| formula | symmetry | system | method | net unpaired spin inside the atomic Voronoi polyhedron [electrons] |
|---|---|---|---|---|
| monoclinic HfO2 | P2_1/c | Ta_Hf-Ca_Hf pair, charge -2, spin 1/2, about C1 symmetry, nucleus: Ta with 7 O at 1.96 to 2.26 Å, part of the defect and with the most spin | DD-PBE0 on HSE06 geometries | 0.658 |
| 4H-SiC | P6_3mc | Pt_Si, 4H polytype, charge +1, spin 1/2, on the hexagonal site of Si, about Cs symmetry, nucleus: Si with 4 C at 1.87 to 1.88 Å, 3.14 Å from the atom with the most spin, mean of 2 alike | PBEsol on HSE06 geometries | 0.023 |